First-principles data

## orthorhombic NaAuThTe3 [Cmcm, No. 63]
r²SCAN+rVV10 results
magnitude of the Au quadrupole coupling constant: 61.3 MHz
highest NQR transition frequency for Au: 31.7 MHz

## monoclinic NiAuGa [C2/m, No. 12]
r²SCAN results
magnitude of the Au quadrupole coupling constant: 240 MHz
highest NQR transition frequency for Au: 122 MHz

## orthorhombic CsIrWO6 [Imma, No. 74]
r²SCAN results
magnitude of the Ir quadrupole coupling constant: 631 MHz
highest NQR transition frequency for Ir: 327 MHz

## SrAuIn5 [P4/mmm]
r²SCAN results
magnitude of the Au quadrupole coupling constant: 22.5 MHz
highest NQR transition frequency for Au: 11.3 MHz

## rhombohedral CuAu3Te2 [R-3m, No. 166]
r²SCAN+rVV10 results
magnitude of the Au quadrupole coupling constant: 564 MHz
highest NQR transition frequency for Au: 285 MHz

## orthorhombic BaIrB [Cmce, No. 64]
r²SCAN results
magnitude of the Ir quadrupole coupling constant: 1062 MHz
highest NQR transition frequency for Ir: 535 MHz

## NaIrIn3 [Cmmm]
r²SCAN results
magnitude of the Ir quadrupole coupling constant: 158 MHz
highest NQR transition frequency for Ir: 88.4 MHz

## monoclinic Y4CoIr [C2/c, No. 15]
r²SCAN results
magnitude of the Ir quadrupole coupling constant: 282 MHz
highest NQR transition frequency for Ir: 144 MHz

## KAuPaTe4 [P21/m]
r²SCAN+rVV10 results
magnitude of the Au quadrupole coupling constant: 245 MHz
highest NQR transition frequency for Au: 137 MHz

## tetragonal NaOsCl6 [P4_2/m, No. 84]
r²SCAN+rVV10 results
magnitude of the Os quadrupole coupling constant: 40.2 MHz
highest NQR transition frequency for Os: 22.0 MHz

## triclinic NaAu(IO3)4 [P1, No. 1]
r²SCAN results
magnitude of the Au quadrupole coupling constant: 187 MHz
highest NQR transition frequency for Au: 94.6 MHz

## trigonal BaPdIrO6 [P312, No. 149]
r²SCAN results
magnitude of the Ir quadrupole coupling constant: 210 MHz
highest NQR transition frequency for Ir: 105 MHz

## Ca6IrAu2 [P21/c]
r²SCAN results
magnitude of the Au quadrupole coupling constant: 106 MHz
highest NQR transition frequency for Au: 58.9 MHz

## Gd2Ir2O7 [Fd-3m]
r²SCAN results
magnitude of the Ir quadrupole coupling constant: 220 MHz
highest NQR transition frequency for Ir: 110 MHz

## triclinic Ba2Ir2As2N [P-1, No. 2]
r²SCAN results
magnitude of the Ir quadrupole coupling constant: 89.6 MHz
highest NQR transition frequency for Ir: 46.0 MHz

## Co2RuIr2 [P-3m1]
r²SCAN results
magnitude of the Ru quadrupole coupling constant: 5.73 MHz
highest NQR transition frequency for Ru: 1.72 MHz
Vzz(Ir): 3.97 ×10²¹ V/m²
(Vxx − Vyy)/Vzz at the Ir site: 0.00
magnitude of the Ir quadrupole coupling constant: 78.3 MHz
highest NQR transition frequency for Ir: 39.2 MHz

## monoclinic Sr2Mg3Ir2 [C2/m, No. 12]
r²SCAN results
magnitude of the Ir quadrupole coupling constant: 317 MHz
highest NQR transition frequency for Ir: 180 MHz

## KAuC2 [P4/mmm]
r²SCAN results
magnitude of the Au quadrupole coupling constant: 1322 MHz
highest NQR transition frequency for Au: 661 MHz
Vzz(C): -4.44 ×10²¹ V/m²
(Vxx − Vyy)/Vzz at the C site: 0.00

## monoclinic LaTaN3 [C2/m, No. 12]
r²SCAN results
magnitude of the Ta quadrupole coupling constant: 953 MHz
highest NQR transition frequency for Ta: 203 MHz

## rhombohedral BaIr6Ga12 [R-3m, No. 166]
r²SCAN results
magnitude of the Ir quadrupole coupling constant: 185 MHz
highest NQR transition frequency for Ir: 103 MHz

## tetragonal La2MnIr3Si4 [P-4m2, No. 115]
r²SCAN results
magnitude of the Mn quadrupole coupling constant: 5.32 MHz
highest NQR transition frequency for Mn: 1.50 MHz

## rhombohedral Sc4NiIr2 [R-3m, No. 166]
r²SCAN results
magnitude of the Ir quadrupole coupling constant: 23.7 MHz
highest NQR transition frequency for Ir: 11.9 MHz

## tetragonal Y2RhAuC [P4/mmm, No. 123]
r²SCAN results
magnitude of the Au quadrupole coupling constant: 92.6 MHz
highest NQR transition frequency for Au: 46.3 MHz

## MgHgSe2 [P-4m2]
r²SCAN+rVV10 results
magnitude of the Hg quadrupole coupling constant: 18.6 MHz
highest NQR transition frequency for Hg: 9.30 MHz

## Co3AuSb12 [R-3]
r²SCAN+rVV10 results
magnitude of the Au quadrupole coupling constant: 18.3 MHz
highest NQR transition frequency for Au: 9.13 MHz

## tetragonal Mg4IrZn [I4/mcm, No. 140]
r²SCAN results
magnitude of the Ir quadrupole coupling constant: 227 MHz
highest NQR transition frequency for Ir: 114 MHz

## tetragonal Ta2Ir2In [P4/mbm, No. 127]
r²SCAN results
magnitude of the Ir quadrupole coupling constant: 254 MHz
highest NQR transition frequency for Ir: 136 MHz

## Ca2IrAgN [P4/mmm]
r²SCAN results
magnitude of the Ir quadrupole coupling constant: 1021 MHz
highest NQR transition frequency for Ir: 510 MHz

## orthorhombic CaIrSn2 [Cmcm, No. 63]
r²SCAN results
magnitude of the Ir quadrupole coupling constant: 152 MHz
highest NQR transition frequency for Ir: 83.2 MHz

## rhombohedral NiAuSn6 [R-3, No. 148]
r²SCAN results
magnitude of the Au quadrupole coupling constant: 62.4 MHz
highest NQR transition frequency for Au: 31.2 MHz

## tetragonal La2Pt3AuGe4 [P-4m2, No. 115]
r²SCAN results
magnitude of the Au quadrupole coupling constant: 77.3 MHz
highest NQR transition frequency for Au: 38.6 MHz

## tetragonal LaIrPdSb2 [P4/nmm, No. 129]
r²SCAN results
magnitude of the Ir quadrupole coupling constant: 177 MHz
highest NQR transition frequency for Ir: 88.3 MHz